Computed values

According to r²SCAN+rVV10, Cd11FeAs24 [C222, orthorhombic] has a volume of 24.5 Å³ per atom.